Q: What does DFT (r2SCAN) give for Mg4La2PtAg [Amm2]?
A: The energy of formation is -0.49 eV per atom.

Task: estimate the PET-OMat-S (machine-learned potential) result for TiNb3B4 [Pmm2].
Answer: energy of formation -0.79 eV per atom

Task: estimate the DFT (PBEsol) result for Ca3Al3Sn2TaO14 [P321].
Answer: energy of formation -2.68 eV per atom

Q: What does DFT (PBEsol) give for CaMnWO6 [P312]?
A: The energy of formation is -2.37 eV per atom.